the reaction SiHCl3* → SiCl3* + H* on Si-terminated tetragonal MoSi2(112) precovered with 8.1 Cl per nm², 1.24 nm² cell by r²SCAN+rVV10//rev-vdW-DF2 (remark: the same calculation in rev-vdW-DF2 missed its lab check on clean surfaces' barriers; the layer has a lower arrangement that the search missed; the surface itself rearranges; the layer rearranges into a higher form than its reference, and a lower one may exist; may include a further rebuilding of the surface) → E_TS − E(gas-phase reactant) 2.06 eV
SiH(CH₃)₃* → Si(CH₃)₃* + H* on Mo(110) precovered with 7.1 CH₃/nm², slab area 1.12 × 10⁻¹⁴ cm² per cell by rev-vdW-DF2 (remark: this method missed its lab check on clean surfaces' barriers; any barrier to entering the layer is left out) → E_TS − E(gas-phase reactant) 0.15 eV